First-principles data

* TiPdNiGa [F-43m]: GGA-PBEsol incompressibility 183 GPa
* Nb$_{6}$Co$_{2}$BiSb [Pm]: r²SCAN incompressibility 148 GPa
* half-Heusler TiNiGe [F$\bar{4}$3m]: SevenNet-0 (machine-learned potential) incompressibility 143 GPa
* Mn$_{2}$Fe$_{4}$CoPd$_{5}$ [Pmm2]: PET-OMat-S (machine-learned potential) (remark: not the ground state) incompressibility 121 GPa
* V$_{3}$C$_{2}$ [Cmcm]: PET-OMat-S (machine-learned potential) incompressibility 270 GPa
* Ti$_{6}$TlSnC$_{2}$ [Fm$\bar{3}$m]: vdW-DF-cx incompressibility 157 GPa
* cubic antiperovskite Na$_{3}$TeH: PBEsol+D3(BJ) incompressibility 29 GPa
* Fe$_{5}$Co$_{3}$PtNi [P4mm]: PET-OMat-S (machine-learned potential) incompressibility 177 GPa
* MgY$_{2}$Sc [P4/mmm]: optPBE-vdW incompressibility 42 GPa
* MgCd$_{2}$ZnO$_{4}$ [Cm]: GGA-PBEsol incompressibility 115 GPa
* TaNb$_{3}$Ni$_{2}$Si$_{4}$ [Cm]: MACE-MPA-0 (machine-learned potential) incompressibility 221 GPa
* Sr$_{2}$ScAgTe$_{4}$ [P2/m]: PET-OMAD-S (machine-learned potential) incompressibility 44 GPa
* MgZn$_{5}$GeO$_{8}$ [Immm]: MACE-MPA-0 (machine-learned potential) incompressibility 144 GPa
* Mn$_{2}$Ni$_{12}$AlCd [I4/mmm]: MACE-MPA-0 (machine-learned potential) incompressibility 170 GPa
* RbCdInIBr5 [P1]: r²SCAN incompressibility 13 GPa
* BaSr2TeS2 [Cc]: r²SCAN incompressibility 41 GPa
* Sc4Te4Se [C2/m]: GGA-PBEsol incompressibility 54 GPa
* NbAu4 [I4/m]: GGA-PBEsol incompressibility 190 GPa
* Zr$_{4}$Mo$_{4}$SiGe$_{3}$ [Pm]: MACE-MPA-0 (machine-learned potential) incompressibility 176 GPa
* HgInTeI [P3m1]: rVV10 incompressibility 23 GPa
* ScPd2Zn3 [P6/mmm]: HSE incompressibility 115 GPa
* Y$_{3}$Ir$_{2}$Pd [Cmmm]: HISS incompressibility 126 GPa
* Y$_{3}$AsS$_{2}$ [Immm]: GGA-PBEsol incompressibility 95 GPa
* LaGa$_{2}$Al$_{4}$ [Cmmm]: PET-OMAD-S (machine-learned potential) incompressibility 70 GPa
* Yb$_{4}$H$_{4}$Br$_{3}$Cl [I4mm]: HSE incompressibility 13 GPa
* BeZn$_{2}$Te$_{2}$Se [Cm]: r²SCAN incompressibility 57 GPa
* Sn4Ge4SeSTe6 [Pm, No. 6]: PET-OMat-S (machine-learned potential) incompressibility 29 GPa
* Sn3Si11C2 [P3m1]: PET-MAD-S 1.6 (machine-learned potential) incompressibility 87 GPa
* ordered Ta$_{0.5}$Nb$_{0.5}$N [Imm2]: SevenNet-l3i5 (machine-learned potential) incompressibility 282 GPa
* Ta$_{2}$WMo$_{8}$ [C2/m]: EAM (force field) incompressibility 262 GPa
* MnIrCoGe [F$\bar{4}$3m]: GGA-PBEsol incompressibility 235 GPa
* Ti$_{4}$CrAlN$_{2}$ [P$\bar{6}$m2]: GGA-PBEsol incompressibility 157 GPa